First-principles data

We ran r²SCAN on HfNi2Pt in Cmcm and found that its formation energy is -0.75 eV per atom.
We ran r²SCAN on tetragonal calcium platinum silicide Ca4Pt2Si in P4/mmm, #123 and found that its formation energy is -0.72 eV per atom.